First-principles data

compound, symmetry, system, method, remark, result
BN (boron nitride), F4̄3m, "vacancy-Si pair (VN–SiB), charge -2, atom: B with 3 N at 1.57 to 1.62 Å and 1 Si at 1.94 Å, 1.9 Å from the defect", PBEsol ΔSCF on r2SCAN geometries, "such values missed their lab check, which had only other elements", core-level B 1s binding-energy shift (relative to the perfect crystal) -3.57 eV
AbA BcB AbA BcB polytype of 4-layer WSe₂, -, "stacking read from the bottom up, capitals denote anions, doped in a symmetric double-gate geometry, carrier temperature 300 K, ions clamped, steps taken as upper minus lower vacuum after extrapolating each to halfway between the outermost atomic planes", LDA, the same calculation in r2SCAN+rVV10 missed its lab check, electrostatic potential step with 3×10¹³ electrons per cm² -49.2 mV
single Ru adatom on Cu(100) with 0.25 ML Sb substituted into the top layer, -, -, RPBE, "the same calculation in r2SCAN+rVV10 missed its lab check on metal adatoms; the adatom is metastable, as it's lower once it enters or rearranges the surface; the added element's arrangement is assumed", adsorption energy from the free atom (negative if bound) -2.954 eV
InGaZnO₄ with an amorphous structure, -, "In atom (bonded to 6 O; 3.07 Å from the defect) at interstitial H (charge -1; as a hydroxyl; nearest metals Ga at 2.5 Å, In at 2.6 Å, Zn at 2.8 Å, Zn at 2.9 Å and In at 3.1 Å)", HSE06 on r2SCAN geometries, "such values missed their lab check, which had only other elements; a learned potential made the glass; it may ionize in a larger cell; metals trap two of the electrons, and in HSE06 such forms are almost never as stable as charge +1", quadrupole coupling C_Q of ¹¹⁵In 117 MHz